DFT results

r2SCAN+rVV10 run on FeSnPb [Ima2], spins alternating (100) planes (remark: doubtful: it includes the strain energy of another functional's geometry) finished: energy difference E − E(FM start) = 375.7 meV per Fe atom